Simulation summary

We ran DFT (r2SCAN) on orthorhombic ordered Mg0.75Zn0.25O (010) [Pmn2_1, No. 31] and found that its VBM depth below vacuum is 5.98 eV.

When the (110) surface of Si2ON2 [Cmc21] is calculated with DFT (PBEsol), the VBM depth below vacuum is 6.76 eV.

When rhombohedral CdPb3Se4 (01-18) [R-3m, No. 166] is calculated with r2SCAN+rVV10, the VBM depth below vacuum is 4.60 eV.

We ran r2SCAN+rVV10 on the (105) surface plane of tetragonal SrBi2Ta2O9 (strontium bismuth tantalate) [I4/mmm, No. 139] and found that its VBM depth below vacuum is 6.60 eV.

When orthorhombic Sn2Sb2Se5 (100) [Pnma, No. 62] is calculated with DFT (r2SCAN), the VBM depth below vacuum is 5.16 eV.

When tetragonal InZn2AgS4 (102) [I-42m, No. 121] is calculated with DFT (r2SCAN), the VBM depth below vacuum is 5.93 eV.

When the (100) surface of Ag2GeSeS2 [Cmc21] is calculated with DFT (r2SCAN), the VBM depth below vacuum is 5.73 eV.

When orthorhombic RbSbTeO6 (101) [Imma, No. 74] is calculated with DFT (r2SCAN), the VBM depth below vacuum is 5.07 eV.